r2SCAN meta-GGA run on Fe6 Ga2 N1 in P4/mmm, #123, N-site O (O_N), 1 out of 4 finished: substitution energy = -1.01 eV
HSE06 hybrid DFT run on Ca1 Ga1 Rh2 Si1 in P4/nmm, #129, Ga-site Cu (Cu_Ga), 1 out of 6 (remark: doubtful: it includes the strain energy of another functional's geometry) finished: substitution energy = 1.09 eV